First-principles data

- AlCl3 adsorbed on Al-terminated Al3Ta(110) precovered with 8.6 CH3 per nm², 1.4 nm² cell: rev-vdW-DF2 (remark: an adsorbed state may be short-lived; the layer has a lower arrangement that the search missed) max. Al-Cl bond length (adsorbate) 2.14 Å